[PBEsol+DMFT] Co3CuNi4 in P4mm, no. 99, Pt_Ni defect (next to 4 Cu and 8 Ni), Pt doping level: 25%: largest screened d-shell local moment in the paramagnetic phase = 1.249 μ_B, largest instantaneous d-electron local moment = 1.742 μ_B
[HSE06 hybrid DFT] In3Al3P5Sb in Pm, Ru substituting for In (next to 4 P), 1 in 6 (remark: doubtful: it includes the strain energy of another functional's geometry): substitution energy E_sub = 1.70 eV
[HSE06 hybrid DFT] CoIr2V in P4/mmm, no. 123, Ti_V defect, substituted fraction x = 1/8 (remark: doubtful: it includes the strain energy of another functional's geometry): substitution energy E_sub = -1.13 eV
[r2SCAN meta-GGA] TiCo2P2 in P-3m1, (11-20) surface, 3.6 Å film: theoretical VBM–CBM gap = 0.00 eV
[r2SCAN+D4] ordered Mg0.25Cd0.25Zn0.5Te in Pm, no. 6, neutral V_Zn defect (site 1 of 2), supercell size: 32 atoms, reference: pure elements: energy of formation = 2.83 eV
[mBEEF] BCl2H8InNa4O8 in P-4m2, no. 115: theoretical VBM–CBM gap = 4.42 eV
[r2SCAN meta-GGA] CdZn2Se2Te in P3m1, neutral Zn vacancy (next to 1 Se and 3 Te), 24-atom cell: mean radial displacement of the defect's first coordination shell (positive outward) = -0.107 Å, largest host-atom relaxation distance = 0.134 Å
[HSEsol] Ge2Se2SnTe in Cmc2_1, no. 36, (110) face, film thickness 11.4 Å (remark: doubtful: it includes the strain energy of another functional's geometry): specific surface energy = 0.12 J/m^2
[r2SCAN+D3(BJ)] NbS3SeSn in P3m1, no. 156, Bi_Sn defect (next to 6 S), substituted fraction x = 1/6: substitution energy E_sub = 1.65 eV
[DFT (PBEsol)] AlRu4Ti5 in P4/mmm, no. 123: C33 = 259.6 GPa, C44 = 97.26 GPa, Poisson's ratio (Voigt–Reuss–Hill average) = 0.287, longitudinal wave velocity of the polycrystalline aggregate = 6.530 km/s, polycrystalline shear wave velocity = 3.568 km/s, Debye characteristic temperature from elastic data = 486.7 K
[HSE06 hybrid DFT] CsCuS in Cmcm, (100) surface, 10.5 Å film: theoretical minimum direct band gap = 1.921 eV
[DFT (PBEsol)] La3In2Ga in P-3m1: B_0 = 55 GPa
[r2SCAN meta-GGA] ordered TiI2.5Br0.5 in Amm2, no. 38 (remark: doubtful: it includes the strain energy of another functional's geometry): ΔE_f = -1.20 eV per atom
[HSE06 hybrid DFT] LaSn2Y in Pm, no. 6: B_0 = 65 GPa
[DFT (PBEsol)] GaNi3Zn3 in R-3m, no. 166: ΔE_f = -0.26 eV per atom
[PET-MAD-S 1.6 (machine-learned potential)] ordered Hg0.625Zn0.375Te in P1, no. 1, Cd_Zn defect (site 2 of 3), substituted fraction x = 1/6: substitution energy E_sub = -0.03 eV
[r2SCAN meta-GGA] orthorhombic MgGeN2 in Pna21, Ta substituting for Ge, 1 in 8: net spin magnetisation per cell = 0.925 μ_B, largest atomic spin magnetic moment = 0.533 μ_B
[DFT (PBEsol)] Fe2Rh3Cu in P-3m1, (10-10) surface, 7.2 Å film (remark: doubtful: the cells may differ in a second way, such as a distortion that only some of them made, so their differences needn't come from the stated change): work function φ = 4.96 eV
[MACE-MPA-0+D3(BJ) (machine-learned potential)] ordered Zr0.25Ti0.75NiGe in P-43m, no. 215: polycrystalline shear wave velocity = 3.254 km/s, Debye characteristic temperature from elastic data = 437.7 K
[MACE-MPA-0 (machine-learned potential)] WRu4Al3 in I4/mmm: C44 = 125.9 GPa, Poisson's ratio (Voigt–Reuss–Hill average) = 0.282, longitudinal wave velocity of the polycrystalline aggregate = 6.713 km/s, polycrystalline shear wave velocity = 3.700 km/s, Debye characteristic temperature from elastic data = 509.4 K
[r2SCAN meta-GGA] Au2Si2Yb, (100) slab, slab thickness of about 11 Å: work function φ = 4.46 eV
[DFT-LDA] ordered Ti2Ga0.5Al0.5N in P-6m2, no. 187: density of states N(E) averaged over approximately E_F ± 0.4 eV = 0.440 states/eV per atom
[DFT (PBEsol)] enargite (AsCu3S4), Fe_As defect, substituted fraction x = 1/4: a = 7.290 Å, length of lattice vector b = 6.308 Å, unit cell dimension c = 6.078 Å, mean dopant–neighbour distance over the 4 closest atoms = 2.168 Å, ΔV_atom/V_atom = -1.296 %
[HSEsol] hexagonal close-packed Ru, Lu_Ru defect, substituted fraction x = 1/36: density of states N(E) averaged over approximately E_F ± 0.4 eV = 0.619 states/eV per atom